Computed values

| compound | system | theory | remark | molecular adsorption energy, E(surface + molecule) − E(surface) − E(molecule) [eV] |
|---|---|---|---|---|
| clean Cu(111) | Hf(NO3)4 adsorbed on a full inhibitor layer of acetylacetone (enol) (bound by Hacac → C5H7O2* + ½ H2; 2.7 per nm²), less one molecule per cell,, 1.48 nm² supercell | r2SCAN+rVV10 | not checked against measurements | -2.08 |
| bare TiN(100) surface | bis(ethylcyclopentadienyl)ruthenium adsorbed on a full inhibitor layer of N,N-dimethylaniline (bound by PhNMe2 → C8H10N* + ½ H2; 2.2 per nm²), 1.78 nm² supercell | r2SCAN+rVV10 | not checked against measurements; its electronic state is in doubt | -0.80 |
| methylated amorphous SiO<sub>2</sub> with 2.8 × 10¹⁴ Si-CH<sub>3</sub>/cm² and 1.4 × 10¹⁴ OH/cm² (SiOCH model) | butyl(dimethylamino)dimethylsilane adsorbed, 1.45 nm² supercell | r2SCAN+rVV10 | not checked against measurements; one patch of a glass that a learned potential made; the slab may have a lower form | -1.05 |
| clean Ru(0001) | tricarbonyl(2,3-dimethylbutadiene)ruthenium adsorbed on a full inhibitor layer of butanethiol (bound by BuSH → C4H9S* + ½ H2; 5.7 per nm²), 1.57 nm² supercell | optB88-vdW//r2SCAN+rVV10 | not checked against measurements | -0.63 |